r2SCAN+U gives stibivanite (VSb2O5) [C2/c, no. 15] (temp. 600 K) a frequency ω at which the normalized cumulative κL of 100 nm grains reaches 50% of 59 1/cm and a frequency ω at which the normalized cumulative κL of 100 nm grains reaches 90% of 451 1/cm.